Computed values

DFT (r2SCAN) predicts that the (001) facet of Tl$_{2}$Ag$_{5}$In$_{5}$S$_{12}$O$_{48}$ in P2/m has a surface energy of 0.31 J/m2.